A 2D sheet of NiO was studied in PBEsol, where its total magnetic moment per atom equals 0.53 μB per atom.

Measurements on SnO2 (cassiterite, P42/mnm) find a density of 7 g/cm³ (synthetic). SnO2 (space group P42/nmc) was studied in PBEsol, where its ρ equals 7.313 g cm⁻³, its cell length a equals 3.562 angstrom and its c equals 5.394 angstrom.

AlB2 (space group P6/mmm) was studied in PET-OMAD-S (machine-learned potential), where its wavenumber of the lowest-lying optical phonon at the Brillouin zone centre (negative if imaginary) equals 295.4 cm^-1.

ordered Sn0.125Si0.875 (space group R3m) was studied in GFN1-xTB (tight binding), where its atomic volume equals 23.0 Å^3/atom.